formula; space group; case; functional; remark; result
La2RuAlO6; P4/mmm; -; PBEsol; -; DOS near E_F (about ±0.2 eV) 0.353 states/eV per atom
CdCuS2; #156; -; r²SCAN; -; "DOS near E_F (about ±0.2 eV) 0.525 states/eV per atom; ⟨v_F⟩ 3.693 10⁵ m/s"
Na2CuSbO4; #187; -; revPBE; -; DOS near E_F (about ±0.2 eV) 0.260 states/eV per atom
alpha-ThSi2-type LaSi2; -; shear strain of +6.75% between the [110] and [001] directions; r2SCAN+D3(BJ); -; DOS near E_F (about ±0.2 eV) 0.430 states/eV per atom
WCoCu; #151; same cell size and shape as WCoAl; PBEsol; -; DOS near E_F (about ±0.2 eV) 1.007 states/eV per atom
FeSe; -; sheet, +3% biaxial strain in its plane; PBE; doubtful; "DOS near E_F (about ±0.2 eV) 0.613 states/eV per atom; E_strain 13.29 meV atom⁻¹; average in-plane stress (tensile positive) 2.165 N/m"
Sr2ZrRuO6; P4/mmm; -; LDA; -; "DOS near E_F (about ±0.2 eV) 0.481 states/eV per atom; largest local magnetic moment (spin contribution) 0.001 μ_B"
Au; Im-3m; -; RPBE; doubtful; DOS near E_F (about ±0.2 eV) 0.279 states/eV per atom
HfTiMoN3; P3m1; -4.5% biaxial strain in the (11-20) plane; PBEsol; -; "DOS near E_F (about ±0.2 eV) 0.455 states/eV per atom; E_strain 61.50 meV atom⁻¹; mean in-plane stress σ_∥ (positive = tensile) -17.31 GPa"
Ti5C2N3; #12; +1.5% (001) biaxial strain, out-of-plane dimension fixed; r²SCAN; -; "DOS near E_F (about ±0.2 eV) 0.346 states/eV per atom; E_strain 9.002 meV atom⁻¹; mean in-plane stress σ_∥ (positive = tensile) 9.842 GPa"
CoCu3Sn4; #156; same cell size and shape as CoCu3In4; PBE; -; "DOS near E_F (about ±0.2 eV) 0.645 states/eV per atom; spin polarization ratio near the Fermi energy -33.72 %; largest local magnetic moment (spin contribution) 1.169 μ_B"
In3P2As; #164; -; WC; -; DOS near E_F (about ±0.2 eV) 0.487 states/eV per atom